compound & symmetry & case & functional & E$_{form}$ [eV atom⁻¹] & lab value \\
\hline
Ca$_{2}$Bi$_{5}$ & P4/mbm & - & r²SCAN & -0.43 & - \\
Tl4SnSe3S & Cc & - & r2SCAN+rVV10 & -0.48 & - \\
calcium indium sulfide (CaIn$_{2}$S$_{4}$) & R-3m & - & r2SCAN+rVV10 & -1.21 & - \\
B11 TiAu & P4/nmm & - & r²SCAN & -0.47 & - \\
iron selenide (FeSe) & I-4m2 & - & r2SCAN+rVV10 & -0.26 & FeSe (P4/nmm): formation enthalpy -75.3 kJ/mol (298 K) \\
BiCdO$_{2}$Cl & P2$_{1}$/m & - & GGA-PBE & -1.21 & - \\
BaCaY$_{2}$Te$_{5}$ & Cmcm & - & r2SCAN+rVV10 & -1.84 & - \\
TaMnCoAl & F-43m & - & r²SCAN & -0.31 & - \\
niobium oxytrichloride (NbOCl$_{3}$) & P-42$_{1}$m & non-spin-polarized & r2SCAN+rVV10 & -1.98 & NbOCl3 (P42/mnm): formation enthalpy -879.5 kJ/mol, or -1.823 eV/atom (298 K) \\
CaRu$_{2}$P$_{2}$ & I4/mmm & - & r2SCAN+rVV10 & -1.03 & - \\
sodium ferrite (NaFeO$_{2}$) & P2$_{1}$3 & - & r2SCAN+U & -1.68 & Na2Fe2O4 (phase not stated): formation enthalpy -1330.5 kJ/mol (298 K) \\
BaP$_{2}$N$_{4}$ & Ama2 & - & r²SCAN & -0.99 & - \\
NaSbSe$_{2}$ & C2/c & - & GGA-PBE & -0.65 & - \\
Lu$_{2}$NiIn & Fm-3m & - & r²SCAN & -0.36 & - \\
Na2ZnSi & Cmcm & - & r²SCAN & -0.10 & - \\
Ba$_{3}$Fe$_{8}$As$_{8}$ & P4/mmm & - & r²SCAN & -0.54 & - \\
Cu$_{3}$SbSe$_{4}$ & I-42m & - & GGA-PBE & -0.18 & formation enthalpy -178.6 kJ/mol, or -0.2314 eV/atom (298 K, EMF) \\
CdAsP & P4122 & - & r2SCAN+rVV10 & -0.13 & - \\
ordered Na$_{0.5}$Li$_{0.5}$AlSe$_{2}$ & I-4 & - & HSEsol & -1.19 & - \\
TlCdF3 & Pm-3m & - & r²SCAN & -2.25 & - \\
YMnPt & Pnma & - & r²SCAN & -0.91 & - \\
NaYSe2 & C2/m & - & r²SCAN & -1.95 & - \\
TiVS$_{2}$ & P-6m2 & - & r²SCAN & -1.32 & - \\
CaThN$_{2}$ & I4$_{1}$/amd & - & r2SCAN+rVV10 & -1.70 & - \\
GdB$_{2}$C & I4$_{1}$/amd & - & r²SCAN & -0.47 & - \\
LuCoSi & P-62m & - & r²SCAN & -0.63 & - \\
LiFe$_{2}$P$_{2}$ & P4mm & - & r²SCAN & -0.38 & - \\
hexagonal potassium hexafluorosilicate & P6$_{3}$mc & - & HSE & -3.29 & K2SiF6 (Fm-3m): formation enthalpy -2956 kJ/mol (298 K) \\
LiCa$_{3}$Mg & R-3m & - & r2SCAN+rVV10 & -0.01 & - \\
K$_{2}$SeS$_{2}$ & Cmc2$_{1}$ & - & r²SCAN & -0.96 & - \\
Cs$_{3}$AcF$_{6}$ & R3 & - & r²SCAN & -3.50 & - \\
ordered Lu$_{2}$W$_{1.5}$Mo$_{1.5}$O$_{12}$ & P1 & - & r²SCAN & -2.77 & - \\